Q: What does r2SCAN give for Ni on Cu's site at the intrinsic stacking fault on (111) in Cu (space group Fm-3m) (remark: not checked against measurements)?
A: The E_seg at the site nearest the fault plane, negative for binding is 0.027 eV and the E_seg at the most stable site near the fault, negative for binding is -0.005 eV.

Q: What does r2SCAN give for Ge_Au at the (111) CTB in Au (space group Fm3̄m) (remark: not checked against measurements)?
A: The E_seg at the site nearest the fault plane, negative for binding is -0.026 eV.

Q: What does PBEsol on r2SCAN geometries give for Cu_Rh at the (110) APB in RhAl (space group Pm3̄m) (1/2[11̄1] translation, with the structure then moved off ideal parallel to the fault plane) (remark: not checked against measurements)?
A: The E_seg at the site nearest the fault plane, negative for binding is -0.771 eV.

Task: estimate the PBEsol on r2SCAN geometries result for interstitial H at the intrinsic stacking fault on (111) in AlP (space group F-43m) (charge +1) (remark: not checked against measurements; the reference site may not be converged).
Answer: minimum segregation energy over sites in the planar fault, for the side of the polar fault on which the defect has the lower energy, negative if bound to the fault -0.072 eV and dopant segregation energy at the most favorable site near the fault, taken from the side of the polar fault with the lower dopant energy, negative values meaning segregation is favored -0.089 eV

Q: What does HSE06 on r2SCAN geometries (VASP) give for Ge on Ga's site at the antiphase boundary on (110) in GaP (space group F-43m) (after sliding sideways from the ideal structure, charge +1) (remark: not checked against measurements; the reference site may not be converged)?
A: The E_seg at the site nearest the fault plane, negative for binding is -0.398 eV.

Task: estimate the HSE06 on r2SCAN geometries result for Sb_Si at the (111) CTB in SiC (space group F4̄3m) (ortho-twin, in the +1 charge state) (remark: not checked against measurements).
Answer: dopant segregation energy at the site closest to the fault plane, taken from the side of the polar fault with the lower dopant energy, negative values meaning segregation is favored 0.083 eV and dopant segregation energy at the most favorable site near the fault, taken from the side of the polar fault with the lower dopant energy, negative values meaning segregation is favored -0.004 eV

Q: What does r2SCAN give for interstitial Na at the intrinsic stacking fault on (111) in BN (space group F-43m) (charge +1) (remark: not checked against measurements)?
A: The minimum segregation energy over sites in the planar fault, for the side of the polar fault on which the defect has the lower energy, negative if bound to the fault is -1.995 eV.

Q: What does RPBE on rescaled rev-vdW-DF2 geometries give for the Ta(110) slab with a single Mn-for-Ta substitution at 2.2 Å depth (remark: the same calculation in rev-vdW-DF2 missed its lab check on pure metals; a lower magnetic state may have been missed; reference state: a lower magnetic state may have been missed)?
A: The impurity segregation energy, E(this site) − E(same site type 4.6 Å deep) is 0.08 eV.

Task: estimate the PBEsol on r2SCAN geometries result for Te on Al's site at the top of the slip by 1/6[11-2] on (111) in Al (space group Fm-3m) (remark: not checked against measurements).
Answer: E_seg at the site nearest the fault plane, negative for binding -0.231 eV

Task: estimate the PBEsol on rescaled r2SCAN geometries (VASP) result for Ga_Ge at the (111) CTB in Ge (space group Fd3̄m) (net charge -1 e) (remark: not checked against measurements).
Answer: E_seg at the site nearest the fault plane, negative for binding 0.017 eV and E_seg at the most stable site near the fault, negative for binding 0.000 eV

Task: estimate the r2SCAN result for Cl on Te's site at the coherent twin boundary on (111) in CdTe (space group F-43m) (a rotation twin, charge +1) (remark: not checked against measurements).
Answer: dopant segregation energy at the site closest to the fault plane, taken from the side of the polar fault with the lower dopant energy, negative values meaning segregation is favored -0.013 eV

Task: estimate the RPBE on r2SCAN geometries result for Zn substituting for Mo at the unstable stacking fault for 1/2[111̄] slip on (112) in Mo (space group Im3̄m) (remark: not checked against measurements).
Answer: E_seg at the site nearest the fault plane, negative for binding -0.591 eV

Q: What does rev-vdW-DF2 give for the NiSi(111) slab with one As atom substituted at the Ni site 0.5 Å below its Ni/Si-terminated surface (unit cell with b < a < c, As leaves the site during geometry optimization) (remark: this method missed its lab check on pure metals; reference state: metastable, as a structure with a displaced host atom lies over 1 eV lower)?
A: The impurity segregation energy, E(this site) − E(same site type 4.0 Å deep) is -2.56 eV.

Task: estimate the PBEsol on r2SCAN geometries result for N_Te at the (111) CTB in ZnTe (space group F4̄3m) (ortho-twin, in the -1 charge state) (remark: not checked against measurements).
Answer: dopant segregation energy at the site closest to the fault plane, taken from the side of the polar fault with the lower dopant energy, negative values meaning segregation is favored 0.033 eV and dopant segregation energy at the most favorable site near the fault, taken from the side of the polar fault with the lower dopant energy, negative values meaning segregation is favored 0.005 eV

Q: What does PBEsol on rescaled r2SCAN geometries (VASP) give for Ti on C's site at the intrinsic stacking fault on (111) in C (space group Fd-3m) (charge 0) (remark: not checked against measurements)?
A: The E_seg at the site nearest the fault plane, negative for binding is -0.635 eV.

Q: What does r2SCAN give for antimony on the aluminum site at the (101̄0) inversion domain boundary (IDB*) in AlN (space group P6₃mc) (net charge 0 e) (remark: not checked against measurements)?
A: The E_seg at the site nearest the fault plane, negative for binding is -0.076 eV.